Si2GeSn [P3m1] by DFT (r2SCAN) => density of states within about 0.2 eV of the Fermi energy 0.053 states/eV per atom
B3Sb2As [Imm2] by DFT-PBEsol => cell parameter a 3.592 Å, unit-cell parameter b 10.78 Å, unit-cell parameter c 5.088 Å, mass density 5.915 g/cm³, average nearest-neighbor distance 2.136 Å, minimum first-shell coordination distance d_min of B 2.066 Å
Cd2SeTe [Pmc21] by HSE06@PBE => computed smallest direct gap 1.346 eV
TaWMo2Se8 [P-6m2], ε_biax = -1.5% in the (11-20) plane, all other strains zero by DFT (LDA) => density of states within about 0.4 eV of the Fermi energy 0.204 states/eV per atom
CoPd [P3m1] by RPBE (remark: doubtful: it includes the strain energy of another functional's geometry) => formation enthalpy 0.06 eV atom⁻¹
SnPtS4 [Imma], [100], [010] shear strain component = +4.5% by DFT-PBEsol => reciprocal of the direction-averaged inverse hole effective mass 0.679 m_0, ΔE vs. the undeformed cell 2.822 meV atom⁻¹, shear stress τ 0.918 GPa
In4P3As [Amm2] by GW (G₀W₀@PBE) => computed smallest direct gap 0.840 eV
BaSrGa8 [C2/m], +2% [100] uniaxial strain by RPBE => volume 24.0 Å³/atom
SnSi3O8 [P2/m], +0.75% [001] uniaxial strain by vdW-DF => computed smallest direct gap 2.978 eV
Pd4Pt2Si3 [Amm2], keeping the Pd4Ni2Si3 lattice by r2SCAN+rVV10 => density of states within about 0.2 eV of the Fermi energy 0.163 states/eV per atom
Ge6SSe3Te2 [C2/m], pressure: 3 GPa by DFT-PBEsol => computed bandgap 0.00 eV
Li2NbSe2 [P-4m2] by DFT-PBEsol => density of states within about 0.2 eV of the Fermi energy 1.055 states/eV per atom
RuIrO4 [Cmmm], biaxial ε∥ = -0.75%, (100) plane by DFT (r2SCAN) => first-shell Ru bond distance (max.) 1.973 Å, out-of-plane strain ε⊥ for the (100) orientation 0.427 %
NbW3C2N2 [Pmm2], +2% biaxial strain in the (001) plane by DFT (r2SCAN) (remark: doubtful) => ΔE vs. the undeformed cell 21.67 meV atom⁻¹
Ag2Ni3SbO8 [R-3m], pressure: 4 GPa by DFT (LDA) => magnetization M 0.21 μB per atom
AlB3N4 [P-6m2] by PBE+D3(BJ) => computed smallest direct gap 2.480 eV
TiTa [P4/mmm] by DFT-PBEsol => density of states within about 0.2 eV of the Fermi energy 1.515 states/eV per atom
MgZnSi2N4 [P21] by GLLB-SC => electron band mass 0.36 m_0
HfSnNbS6 [P3m1] by PBE+D3(BJ) => formation enthalpy -1.08 eV atom⁻¹
MnFeCo [I4mm], -1% [110] uniaxial strain by vdW-DF-cx (remark: doubtful) => volume 10.2 Å³/atom
InGaAl2O6 [R3], biaxial ε∥ = -2.4%, (0001) plane by DFT-PBEsol => computed bandgap 3.26 eV
Pb3Hf2TiO9 [P4/mmm], pressure: 4 GPa by DFT-PBE => relative change in volume ΔV/V0 -2.258 %
ScAl3N4 [Pm-3m], +2% [110] uniaxial strain by DFT-PBE => ΔE vs. the undeformed cell 5.063 meV atom⁻¹, σ (uniaxial, tension positive) 8.494 GPa
InGa2N3 [I-4m2] by PBE+D3(BJ) => volume 13.0 Å³/atom
FeAs [P63/mmc], initial space group P63/mmc by AM05 (remark: doubtful: it includes the strain energy of another functional's geometry) => formation enthalpy -0.11 eV atom⁻¹; vs experiment: FeAs (westerveldite, Pnma): formation enthalpy -43.51 kJ/mol, or -0.2255 eV/atom (298.15 K)
HfSiC2 [P3m1] by PET-MAD-S 1.6 (machine-learned potential) => arithmetic mean of the Voigt and Reuss shear moduli 82.42 GPa, Young's modulus E in the Hill approximation 212.6 GPa, elastic stiffness coefficient c11 306.4 GPa, elastic stiffness coefficient c12 91.36 GPa, elastic stiffness coefficient c13 88.13 GPa, elastic stiffness coefficient c33 376.2 GPa
NbWMoS6 [Cm], +3% biaxial strain in the (010) plane by GFN1-xTB (tight binding) => density of states within about 0.2 eV of the Fermi energy 0.649 states/eV per atom, ΔE vs. the undeformed cell 10.32 meV atom⁻¹, mean in-plane stress (negative in compression) 2.961 GPa
Al4PAs3 [I-42m] by GFN1-xTB (tight binding) => minimum optical phonon frequency ω_min at the Γ point (imaginary modes negative) 67.48 cm-1
YBiSbO4Br [I4/mmm], biaxial ε∥ = -0.75%, (001) plane by DFT-PBEsol => volume 16.2 Å³/atom
Ti2TaWN4 [P3m1] by MACE-MPA-0 (machine-learned potential) => arithmetic mean of the Voigt and Reuss shear moduli 135.2 GPa, Young's modulus E in the Hill approximation 357.1 GPa, elastic stiffness coefficient c11 584.4 GPa, elastic stiffness coefficient c12 221.7 GPa, elastic stiffness coefficient c13 181.7 GPa, elastic stiffness coefficient c33 657.3 GPa
MgAl4GeN6 [Cm] by PBE0@PBE => computed bandgap 5.29 eV
MoNiCuAl [Pmmm], biaxial ε∥ = +1%, (001) plane by DFT-PBEsol => first-shell Cu bond distance (max.) 2.646 Å, out-of-plane strain ε⊥ for the (001) orientation -1.265 %